Q: What does DFT-r2SCAN give for ZrNi in Pmma?
A: The unscreened plasma energy of free electrons is 4.18 eV, the least unscreened plasma energy over polarisations is 3.36 eV, the lowest plasmon is 15.09 eV, the sunlight absorbed by an opaque piece is 45 %, the daylight through a 10 nm film is 25 % and the width of hyperbolic range is 0.00 eV.

Task: estimate the DFT-r2SCAN result for La2TiIr4Ge3 in P-4m2.
Answer: unscreened plasma energy of free electrons 2.77 eV, least unscreened plasma energy over polarisations 1.76 eV, lowest plasmon 15.45 eV, sunlight absorbed by an opaque piece 50 %, daylight through a 10 nm film 25 % and width of hyperbolic range 0.00 eV

Q: What does DFT-r2SCAN give for SrRh2InSi in P4/nmm?
A: The unscreened plasma energy of free electrons is 4.21 eV, the lowest plasmon is 13.69 eV, the plasmonic quality −ε1/ε2 at 633 nm is 0.41, the sunlight absorbed by an opaque piece is 40 %, the daylight through a 10 nm film is 33 % and the width of hyperbolic range is 0.00 eV.

Q: What does DFT-r2SCAN give for Ca2Ir3AlSi4 in P-4m2?
A: The unscreened plasma energy of free electrons is 4.50 eV, the least unscreened plasma energy over polarisations is 2.87 eV, the lowest plasmon is 18.02 eV, the plasmonic quality −ε1/ε2 at 633 nm is 0.73, the sunlight absorbed by an opaque piece is 37 % and the daylight through a 10 nm film is 39 %.